Calculated properties

| formula | case | method | remark | log10 of the rate constant of the forward reaction in s⁻¹ at 200 °C | log10 of the rate constant of the forward reaction in s⁻¹ at 300 °C | log10 of the rate constant of the forward reaction in s⁻¹ at 400 °C | log₁₀(k_−1/s⁻¹), reverse step, per site with θ = 1 for each reacting adsorbate, T = 300 °C |
|---|---|---|---|---|---|---|---|
| the reaction CH3OH* → CH3O* + H* on Ir(111) precovered with 2.9 PF3 per nm² | 1.03 nm² cell | harmonic transition-state theory on r2SCAN+rVV10//rev-vdW-DF2 | the same calculation in rev-vdW-DF2 missed its lab check on clean surfaces' barriers | 5.6 | 6.7 | 7.5 | 7.6 |